Calculated properties

Task: estimate the DFT (PBEsol) result for the potassium aluminum niobium oxide KAlNb2O6 (I-42m) (with the lattice vectors of KScNb2O6).
Answer: density of states within about 0.2 eV of the Fermi energy 0.519 states/eV per atom

Task: estimate the DFT (PBE) result for BAlNSb (R3m) (pressurized to 4 GPa).
Answer: density of states within about 0.2 eV of the Fermi energy 0.190 states/eV per atom

Task: estimate the r2SCAN+rVV10 result for the tin molybdenum telluride SnMoTe4 (P2/m).
Answer: density of states within about 0.2 eV of the Fermi energy 0.597 states/eV per atom

Q: What does LAK give for Nb2CIn MAX phase?
A: The density of states within about 0.2 eV of the Fermi energy is 0.424 states/eV per atom.

Q: What does TPSS give for the molybdenum nitride MoN (P63/mmc)?
A: The density of states within about 0.2 eV of the Fermi energy is 0.370 states/eV per atom.

Q: What does r2SCAN meta-GGA give for rutile MoO2 (P42/mnm) (remark: doubtful)?
A: The density of states within about 0.2 eV of the Fermi energy is 0.192 states/eV per atom.

Task: estimate the DFT (PBE) result for intermetallic LiIn (Pm-3m) (with the lattice vectors of RhIn).
Answer: density of states within about 0.2 eV of the Fermi energy 0.258 states/eV per atom, average vF 12.80 10⁵ m/s, Hill-averaged shear modulus GH 31.86 GPa, Hill-averaged Young's modulus 81.43 GPa, elastic stiffness coefficient c11 80.38 GPa and elastic stiffness coefficient c12 51.51 GPa

Q: What does DFT (PBEsol) give for hexagonal Co2Ge (pressurized to 4.5 GPa)?
A: The density of states within about 0.2 eV of the Fermi energy is 0.986 states/eV per atom.

Q: What does DFT-LDA give for the lanthanum cobalt gold silicide La2Co3AuSi4 (P-4m2) (remark: doubtful)?
A: The density of states within about 0.2 eV of the Fermi energy is 0.802 states/eV per atom and the largest local spin magnetic moment μ_spin is 0.914 Bohr magnetons.

Task: estimate the DFT (PBE) result for SnSi3CGe3 (Amm2).
Answer: density of states within about 0.2 eV of the Fermi energy 0.251 states/eV per atom

Q: What does r2SCAN meta-GGA give for Nb3Zr2C2N3 (R3m) (ε_biax = -1% in the (11-20) plane)?
A: The density of states within about 0.2 eV of the Fermi energy is 0.322 states/eV per atom, the E_strain is 4.309 meV/atom and the average in-plane normal stress (+ tensile, − compressive) is -5.927 GPa.

Task: estimate the SCAN result for Nb2TaCN2 (Immm).
Answer: density of states within about 0.2 eV of the Fermi energy 0.424 states/eV per atom

Q: What does r2SCAN meta-GGA give for CdZrNi2In (Cmmm) (-1% uniaxial strain along [001])?
A: The density of states within about 0.2 eV of the Fermi energy is 0.541 states/eV per atom.

Task: estimate the r2SCAN meta-GGA result for VZrSiGe (Pmm2) (pressurized to 10 GPa).
Answer: density of states within about 0.2 eV of the Fermi energy 0.458 states/eV per atom

Task: estimate the DFT (PBE) result for the bismuth niobium telluride BiNbTe2 (P-3m1).
Answer: density of states within about 0.2 eV of the Fermi energy 0.942 states/eV per atom and average vF 3.318 10⁵ m/s

Task: estimate the DFT (PBEsol) result for Cu3PAs (Pmm2).
Answer: density of states within about 0.2 eV of the Fermi energy 0.484 states/eV per atom

Q: What does PBE+D2 give for NbSbI (R3m)?
A: The density of states within about 0.2 eV of the Fermi energy is 0.986 states/eV per atom and the average vF is 2.646 10⁵ m/s.

Task: estimate the DFT-LDA result for WPtS2Te2 (P-6m2).
Answer: density of states within about 0.2 eV of the Fermi energy 0.553 states/eV per atom

Q: What does DFT (PBE) give for the hafnium molybdenum nitride HfMo2N3 (Immm)?
A: The density of states within about 0.2 eV of the Fermi energy is 0.456 states/eV per atom.

Task: estimate the LAK result for TiW2 (Fmmm).
Answer: density of states within about 0.2 eV of the Fermi energy 0.870 states/eV per atom and average vF 4.725 10⁵ m/s

Task: estimate the DFT (PBEsol) result for intermetallic Co2PdPtNi2 (P3m1) (uniaxially strained by +1.6% along [0001], zero transverse strain).
Answer: density of states within about 0.2 eV of the Fermi energy 1.195 states/eV per atom, DOS spin polarization near EF -70.95 %, largest local spin magnetic moment μ_spin 1.878 Bohr magnetons, E_strain 3.693 meV/atom and stress along the uniaxial loading direction (positive for tension) 5.979 GPa

Q: What does DFT (PBE) give for Ag2CuSn (P21/m) (+1% uniaxial strain along [001])?
A: The density of states within about 0.2 eV of the Fermi energy is 0.248 states/eV per atom.

Task: estimate the DFT (PBEsol) result for ScBr2 (Fm-3m).
Answer: density of states within about 0.2 eV of the Fermi energy 1.835 states/eV per atom, average vF 1.344 10⁵ m/s, free-carrier plasma energy averaged over all directions 2.480 eV and bulk resistivity × MFP, directional mean 13.69 10⁻¹⁶ Ω m²

Task: estimate the DFT-LDA result for AlBP2 (Pmma).
Answer: density of states within about 0.2 eV of the Fermi energy 0.037 states/eV per atom